Calculated properties

Q: What does DFT-r2SCAN give for a free-standing 2D crystal of Ta<sub>2</sub>BSe<sub>2</sub> (R-3m, No. 166) (1 ML)?
A: The calculated electronic band gap is 0.00 eV.

Task: estimate the r2SCAN+D3(BJ) result for the (100) surface of Na<sub>2</sub>CN<sub>2</sub> (disodium cyanamide) (C2/m, No. 12) (14.2 Å thick film).
Answer: calculated electronic band gap 2.98 eV

Q: What does DFT-HSE06 give for a (110)-cut slab of ScAg<sub>8</sub>Zn<sub>2</sub> (around 8 Å in thickness, indices relative to the ordered structure's axes)?
A: The calculated electronic band gap is 0.00 eV.

Q: What does r2SCAN+rVV10 give for Ni10SnSiSe4 (Cmmm)?
A: The calculated electronic band gap is 0.00 eV.

Task: estimate the r2SCAN+SOC result for PdAl<sub>4</sub>Si (I4<sub>1</sub>/amd, No. 141).
Answer: calculated electronic band gap 0.00 eV

Q: What does DFT-HSE06 give for a (001)-cut slab of Fe<sub>2</sub>Pd<sub>6</sub>Ag (~8 Å thick, indexed on the ordered crystal's axes, outermost Fe replaced by Co)?
A: The calculated electronic band gap is 0.00 eV.

Task: estimate the HSEsol result for Sr<sub>2</sub>Fe<sub>2</sub>OSe<sub>2</sub>F<sub>2</sub>(100) surface (I4/mmm, No. 139) (6.0 Å thick film) (remark: doubtful: the result may owe much to the strain of another method's geometry).
Answer: calculated electronic band gap 0.00 eV

Task: estimate the DFT (LDA) result for Y3Pd2Sn3 (P-62m).
Answer: calculated electronic band gap 0.00 eV

Task: estimate the HISS result for the (100) surface of Mn3Ga2Al (Cmmm) (3.8 Å film).
Answer: calculated electronic band gap 0.00 eV

Task: estimate the DFT-HSE06 result for a (11-20) film of MgTi3O6 (about 8 Å thick (on the ordered crystal's own axes), with C for the outermost O).
Answer: calculated electronic band gap 1.06 eV

Q: What does r2SCAN+SOC give for the (100) surface of TiRh2 (Pnma) (10.5 Å film)?
A: The calculated electronic band gap is 0.00 eV.

Task: estimate the DFT-r2SCAN result for Ta<sub>6</sub>Nb<sub>5</sub> (C2/m, No. 12).
Answer: calculated electronic band gap 0.00 eV